Pt9Ag3B5 [P-62m] / r²SCAN / mean Bader basin volume V_Bader of Pt 16.4 Å³ / mean Bader basin volume V_Bader of Ag 13.7 Å³ / mean Bader basin volume V_Bader of B 6.7 Å³
CsCaGaS3 [Cmcm] / r²SCAN+rVV10 / mean Bader basin volume V_Bader of Cs 37.5 Å³ / mean Bader basin volume V_Bader of Ca 13.0 Å³ / mean Bader basin volume V_Bader of Ga 12.8 Å³ / mean Bader basin volume V_Bader of S 34.2 Å³
Sn3CoFe2 [Cmmm] / r²SCAN / mean Bader basin volume V_Bader of Fe 13.0 Å³ / mean Bader basin volume V_Bader of Co 13.6 Å³ / mean Bader basin volume V_Bader of Sn 23.3 Å³
GaAu3Th2 [Pmm2] / r²SCAN / mean Bader basin volume V_Bader of Th 22.2 Å³ / mean Bader basin volume V_Bader of Au 24.2 Å³ / mean Bader basin volume V_Bader of Ga 18.8 Å³
Np2LiCl11 [Ibam] / r²SCAN+rVV10 / mean Bader basin volume V_Bader of Li 4.4 Å³ / mean Bader basin volume V_Bader of Np 17.2 Å³ / mean Bader basin volume V_Bader of Cl 32.9 Å³
CsLiSO3·2H2O [Cm] / r²SCAN / mean Bader basin volume V_Bader of Cs 37.0 Å³ / mean Bader basin volume V_Bader of Li 3.1 Å³ / mean Bader basin volume V_Bader of H 1.8 Å³ / mean Bader basin volume V_Bader of S 13.4 Å³ / mean Bader basin volume V_Bader of O 18.1 Å³
Ga6Rh4Sr [P-6m2] / r²SCAN / mean Bader basin volume V_Bader of Sr 17.4 Å³ / mean Bader basin volume V_Bader of Rh 19.7 Å³ / mean Bader basin volume V_Bader of Ga 14.5 Å³
MgIrCl6 [C2] / r²SCAN+rVV10 / mean Bader basin volume V_Bader of Mg 5.4 Å³ / mean Bader basin volume V_Bader of Ir 14.0 Å³ / mean Bader basin volume V_Bader of Cl 27.2 Å³
Mg5RhAg4 [P4/mmm] / r²SCAN / mean Bader basin volume V_Bader of Mg 6.0 Å³ / mean Bader basin volume V_Bader of Rh 27.8 Å³ / mean Bader basin volume V_Bader of Ag 28.8 Å³
MoNbHf [Amm2] / r²SCAN / mean Bader basin volume V_Bader of Hf 16.1 Å³ / mean Bader basin volume V_Bader of Nb 19.3 Å³ / mean Bader basin volume V_Bader of Mo 21.0 Å³
Ni7GeSb2 [I4/mmm] / r²SCAN / mean Bader basin volume V_Bader of Ni 12.1 Å³ / mean Bader basin volume V_Bader of Ge 12.4 Å³ / mean Bader basin volume V_Bader of Sb 20.0 Å³
RhCoLa5 [P21/m] / r²SCAN / mean Bader basin volume V_Bader of La 33.0 Å³ / mean Bader basin volume V_Bader of Co 25.5 Å³ / mean Bader basin volume V_Bader of Rh 32.0 Å³
NiSO4 (nickel sulphate) [P21/m] / r²SCAN+U+rVV10 / mean Bader basin volume V_Bader of Ni 9.7 Å³ / mean Bader basin volume V_Bader of S 3.5 Å³ / mean Bader basin volume V_Bader of O 13.8 Å³
K2CuCl3 (potassium trichlorocuprate(I)) [Pnma] / r²SCAN+rVV10 / mean Bader basin volume V_Bader of K 20.2 Å³ / mean Bader basin volume V_Bader of Cu 14.9 Å³ / mean Bader basin volume V_Bader of Cl 31.2 Å³
Ni3Y4Si [Pmm2] / r²SCAN / mean Bader basin volume V_Bader of Y 17.0 Å³ / mean Bader basin volume V_Bader of Ni 23.8 Å³ / mean Bader basin volume V_Bader of Si 26.4 Å³
ScAuZn [P-62m] / r²SCAN / mean Bader basin volume V_Bader of Sc 11.3 Å³ / mean Bader basin volume V_Bader of Au 26.6 Å³ / mean Bader basin volume V_Bader of Zn 16.3 Å³
Ir3Co2V4 [C2/m] / r²SCAN / mean Bader basin volume V_Bader of V 9.4 Å³ / mean Bader basin volume V_Bader of Co 11.8 Å³ / mean Bader basin volume V_Bader of Ir 18.5 Å³
ScY2N3 [Immm] / r²SCAN / mean Bader basin volume V_Bader of Y 12.6 Å³ / mean Bader basin volume V_Bader of Sc 9.4 Å³ / mean Bader basin volume V_Bader of N 15.7 Å³
Ni2Th3B2C3 [I4/mmm] / r²SCAN / mean Bader basin volume V_Bader of Th 19.8 Å³ / mean Bader basin volume V_Bader of Ni 11.8 Å³ / mean Bader basin volume V_Bader of B 6.8 Å³ / mean Bader basin volume V_Bader of C 16.0 Å³
Ag2CrTi2S6 [C2/m] / r²SCAN / mean Bader basin volume V_Bader of Ag 20.2 Å³ / mean Bader basin volume V_Bader of Cr 9.5 Å³ / mean Bader basin volume V_Bader of Ti 9.2 Å³ / mean Bader basin volume V_Bader of S 23.9 Å³
Zr2CP [P63/mmc] / r²SCAN / mean Bader basin volume V_Bader of Zr 12.6 Å³ / mean Bader basin volume V_Bader of C 15.7 Å³ / mean Bader basin volume V_Bader of P 22.4 Å³
L11 silver antimony ditelluride / r²SCAN+rVV10 / mean Bader basin volume V_Bader of Ag 20.7 Å³ / mean Bader basin volume V_Bader of Sb 25.5 Å³ / mean Bader basin volume V_Bader of Te 32.5 Å³
Y2Pt6B [R-3m] / r²SCAN / mean Bader basin volume V_Bader of Y 12.8 Å³ / mean Bader basin volume V_Bader of Pt 19.3 Å³ / mean Bader basin volume V_Bader of B 5.7 Å³
C24H18Cl2N2PdS2 [P-1] / r²SCAN+rVV10 / mean Bader basin volume V_Bader of N 12.2 Å³ / mean Bader basin volume V_Bader of H 6.4 Å³ / mean Bader basin volume V_Bader of Pd 22.6 Å³ / mean Bader basin volume V_Bader of C 10.6 Å³ / mean Bader basin volume V_Bader of S 21.1 Å³ / mean Bader basin volume V_Bader of Cl 30.8 Å³
GaInZnTe2S2 [C2] / r²SCAN+rVV10 / mean Bader basin volume V_Bader of Zn 15.3 Å³ / mean Bader basin volume V_Bader of In 21.6 Å³ / mean Bader basin volume V_Bader of Ga 15.0 Å³ / mean Bader basin volume V_Bader of Te 39.3 Å³ / mean Bader basin volume V_Bader of S 29.8 Å³
C9H6O4Zn [P21/c] / r²SCAN+rVV10 / mean Bader basin volume V_Bader of Zn 10.6 Å³ / mean Bader basin volume V_Bader of H 6.3 Å³ / mean Bader basin volume V_Bader of C 9.1 Å³ / mean Bader basin volume V_Bader of O 15.2 Å³
Ni2CoSe2 [Ibam] / r²SCAN / mean Bader basin volume V_Bader of Ni 11.3 Å³ / mean Bader basin volume V_Bader of Co 10.3 Å³ / mean Bader basin volume V_Bader of Se 17.9 Å³
C20H15N3O [P-1] / r²SCAN+rVV10 / mean Bader basin volume V_Bader of C 10.7 Å³ / mean Bader basin volume V_Bader of H 6.2 Å³ / mean Bader basin volume V_Bader of O 17.6 Å³ / mean Bader basin volume V_Bader of N 12.6 Å³
PuThCs2S4 [P2/m] / r²SCAN+rVV10 / mean Bader basin volume V_Bader of Cs 36.4 Å³ / mean Bader basin volume V_Bader of Th 21.8 Å³ / mean Bader basin volume V_Bader of Pu 22.2 Å³ / mean Bader basin volume V_Bader of S 31.7 Å³
Zr3ScY2N6 [C2/m] / r²SCAN / mean Bader basin volume V_Bader of Y 12.5 Å³ / mean Bader basin volume V_Bader of Sc 9.5 Å³ / mean Bader basin volume V_Bader of Zr 11.5 Å³ / mean Bader basin volume V_Bader of N 13.9 Å³
Sn4In [Immm] / r²SCAN / mean Bader basin volume V_Bader of In 25.9 Å³ / mean Bader basin volume V_Bader of Sn 27.6 Å³
Y8CoZn2 [C2/m] / r²SCAN / mean Bader basin volume V_Bader of Y 22.2 Å³ / mean Bader basin volume V_Bader of Co 40.1 Å³ / mean Bader basin volume V_Bader of Zn 37.7 Å³